Simulation summary

| formula | space group | case | method | net moment [μB/atom] |
|---|---|---|---|---|
| CsPrCdSe₃ (cesium praseodymium cadmium selenide) | No. 63 | under biaxial strain of -3% in the (001) plane | HISS | 0.33 |
| Ni-Al compound Ni₇Al | No. 225 | - | PBEsol+SOC | 0.31 |
| Pd-Ni-Bi compound Pd₆NiBi | No. 123 | ε_[001] = -1%, uniaxial | MS-B86bl | 0.25 |
| Mg-Co-Sn compound Mg₂Co₂Sn | No. 127 | - | TASK | 0.50 |
| MnIr2Al3 | P4/mmm | -3.6% biaxial strain in the (110) plane | optB86b-vdW | 0.24 |
| Sc-Cr-Ni compound Sc₂CrNi₉ | No. 123 | ε_[001] = +0.5%, uniaxial | r2SCAN | 0.08 |
| Ti₂VSe₆ (titanium vanadium selenide) | No. 12 | - | HSE06 | 0.17 |
| VAlO₃ (vanadium aluminum oxide) | No. 194 | - | r2SCAN+rVV10 | 0.40 |
| Ag₂Cr₃TaS₈ (silver chromium tantalum sulfide) | No. 166 | 120° spin structure | PBEsol | 0.00 |
| Cs₃RuO₄ (cesium ruthenium oxide) | No. 139 | - | r2SCAN | 0.12 |
| Sr2CoZnO2Te2 | P3m1 | - | HSE06 | 0.38 |
| PuB₁₂ (plutonium boride) | No. 225 | - | r2SCAN | 0.34 |